Computed values

According to PBEsol, a neutral Mn-site vacancy (V(Mn)) in As1 H2 Mn1 O5 in C2/c, monoclinic (36-atom simulation cell, with respect to the elemental phases) (remark: not the ground state) has a defect formation energy of 5.24 eV. At the LDA level, a neutral O-site vacancy (V(O)) (site 2 of 5) in O5 Se2 Tl2 in P1, triclinic (27-atom simulation cell, with respect to the elemental phases) (remark: doubtful: it includes the strain energy of another functional's geometry) shows a defect formation energy of 2.29 eV. According to OFR2, a neutral Sn-on-Pb antisite (Sn(Pb)) in Bi2 O6 Pb1 Sn1 in R-3, rhombohedral (40-atom simulation cell, with respect to the elemental phases) has a defect formation energy of 0.49 eV. According to WC, a neutral Ge-site vacancy (V(Ge)) (site 2 of 5) in ordered Sn0.375Ge0.625 in Cm, monoclinic (32-site supercell, μ_Ge at the Ge-rich limit) (remark: doubtful: it includes the strain energy of another functional's geometry) has a defect formation energy of 1.19 eV. According to SevenNet-l3i5 (machine-learned potential), a neutral Li-site vacancy (V(Li)) (3-fold site) in Li2 S1 in Pnma, orthorhombic (48-site supercell, μ_Li at the Li-rich limit) has a defect formation energy of 1.92 eV. According to SevenNet-l3i5 (machine-learned potential), a neutral Ca vacancy in CaCoGa6 in P4/mmm (32-atom cell, from the pure elements) has a defect formation energy of 2.04 eV. At the r2SCAN level, a neutral C interstitial defect (C(i)) in Al1 Mo4 Nb5 in P4/mmm, tetragonal (40-atom simulation cell, with respect to the elemental phases) shows a defect formation energy of 0.51 eV. According to HSE06, a neutral Si-site vacancy (V(Si)) (site 4 of 4) in Ge1 Si2 in Amm2, orthorhombic (36-site supercell, μ_Ge at the Ge-rich limit) (remark: doubtful: it includes the strain energy of another functional's geometry) has a defect formation energy of 3.55 eV. At the r2SCAN+rVV10 level, a neutral Cl-site vacancy (V(Cl)) (site 2 of 2) in As1 Cl5 Fr2 in I4mm, tetragonal (32-atom simulation cell, with respect to the elemental phases) (remark: doubtful: it includes the strain energy of another functional's geometry) shows a defect formation energy of 2.80 eV. At the PET-OMAD-S (machine-learned potential) level, a neutral Pt-site vacancy (V(Pt)) (next to 4 Al, 4 Pd and 4 Ti) in Al2 Mn1 Pd1 Pt2 Ti2 in P-4m2, tetragonal (32-atom simulation cell, with respect to the elemental phases) shows a defect formation energy of 2.46 eV. At the optPBE-vdW level, a neutral Ta-on-Ni antisite (Ta(Ni)) in Ni3 Ta1 in Pm-3n, cubic (32-site supercell, μ_Ni at the Ni-rich limit) (remark: doubtful: it includes the strain energy of another functional's geometry) shows a defect formation energy of 2.93 eV. At the PET-OMat-S (machine-learned potential) level, a neutral Zn-site vacancy (V(Zn)) (site 1 of 3) in Ba4 Pd1 Zn3 in Pmm2, orthorhombic (32-atom simulation cell, with respect to the elemental phases) shows a defect formation energy of 0.51 eV. At the r2SCAN+SOC level, a neutral Te-site vacancy (V(Te)) (site 2 of 7) in Cd3 Te7 Zn4 in P1, triclinic (42-atom simulation cell, with respect to the elemental phases) (remark: doubtful: it includes the strain energy of another functional's geometry) shows a defect formation energy of 2.80 eV. At the HSE06 level, a neutral Al vacancy in AlNbO4 in F-43m (24-atom cell, from the pure elements) (remark: doubtful: it includes the strain energy of another functional's geometry) shows a defect formation energy of 16.78 eV. At the r2SCAN level, a neutral Sn-site vacancy (V(Sn)) (site 1 of 5) in Au3 Cu3 Pd1 Sn5 in Cm, monoclinic (36-atom simulation cell, with respect to the elemental phases) (remark: doubtful: a label or description may not fit the structure that was computed) shows a defect formation energy of 1.28 eV. At the r2SCAN+D4 level, a neutral Zn-site vacancy (V(Zn)) in Ag1 Rb1 S2 Zn1 in Cmme, orthorhombic (40-atom simulation cell, with respect to the elemental phases) shows a defect formation energy of 3.72 eV.